Calculated properties

Q: What does r2SCAN+U give for Li8Fe4O11 [P1]?
A: The shear modulus is 61 GPa and the modulus of elasticity is 151 GPa.

Task: estimate the r2SCAN+rVV10 result for Ag2CuTaTe4 [P-42m].
Answer: shear modulus 14 GPa and modulus of elasticity 36 GPa

Q: What does DFT-r2SCAN give for Al9Fe2 [P2_1/c]?
A: The shear modulus is 64 GPa and the modulus of elasticity is 159 GPa.

Q: What does DFT-r2SCAN give for Pt2La3Ca [Pmc2_1]?
A: The shear modulus is 15 GPa and the modulus of elasticity is 41 GPa.

Q: What does DFT-r2SCAN give for SnPdRh [Pnma]?
A: The shear modulus is 43 GPa and the modulus of elasticity is 119 GPa.

Task: estimate the r2SCAN+rVV10 result for AlAgGeTe4 [I-4].
Answer: shear modulus 18 GPa and modulus of elasticity 46 GPa

Q: What does r2SCAN+rVV10 give for Ni(NH3)2C2O4 [C2/c]?
A: The shear modulus is 7 GPa and the modulus of elasticity is 21 GPa.

Task: estimate the DFT-r2SCAN result for Sr3SiS4 [Pmmm].
Answer: shear modulus 33 GPa and modulus of elasticity 84 GPa

Task: estimate the r2SCAN+rVV10 result for MnGa2Se4 [I-4].
Answer: shear modulus 22 GPa and modulus of elasticity 56 GPa

Q: What does r2SCAN+U give for copper(II) chromate [P-1]?
A: The shear modulus is 27 GPa and the modulus of elasticity is 61 GPa.

Task: estimate the DFT-r2SCAN result for CuCo3Dy3 [Cmcm].
Answer: shear modulus 34 GPa and modulus of elasticity 90 GPa

Q: What does DFT-r2SCAN give for Mn5FeIr6 [Cmmm]?
A: The shear modulus is 142 GPa and the modulus of elasticity is 352 GPa.

Q: What does r2SCAN+rVV10 give for HfAsTe [Immm]?
A: The shear modulus is 69.3 GPa.

Task: estimate the DFT-r2SCAN result for cubic antiperovskite Ca3GeO [Pm-3m].
Answer: shear modulus 55.6 GPa and modulus of elasticity 130 GPa

Task: estimate the DFT-r2SCAN result for Ga2Co5Fe [I4/mmm].
Answer: shear modulus 92 GPa and modulus of elasticity 235 GPa

Task: estimate the DFT-r2SCAN result for GaTi4C3 MAX phase.
Answer: shear modulus 149 GPa and modulus of elasticity 353 GPa

Task: estimate the DFT-r2SCAN result for Ga8Mn5 [R3m].
Answer: shear modulus 28 GPa and modulus of elasticity 74 GPa

Task: estimate the r2SCAN+rVV10 result for Ag2MgSnTe4 [I-42m].
Answer: shear modulus 12 GPa and modulus of elasticity 33 GPa

Task: estimate the DFT-r2SCAN result for Ba3Si4P6 [P2_1/m].
Answer: shear modulus 34 GPa and modulus of elasticity 86 GPa

Q: What does r2SCAN+rVV10 give for TiAsTe [Immm]?
A: The shear modulus is 73 GPa and the modulus of elasticity is 173 GPa.

Task: estimate the DFT-r2SCAN result for Ga6Fe6Zr [Immm].
Answer: shear modulus 77 GPa and modulus of elasticity 195 GPa

Q: What does r2SCAN+U give for NaFeTi3O8 [Cm]?
A: The shear modulus is 77 GPa and the modulus of elasticity is 204 GPa.

Q: What does DFT-r2SCAN give for Ni4MnHf [F-43m]?
A: The shear modulus is 93 GPa and the modulus of elasticity is 240 GPa.

Q: What does DFT-r2SCAN give for Mn13Ge2 [P-1]?
A: The shear modulus is 43 GPa and the modulus of elasticity is 110 GPa.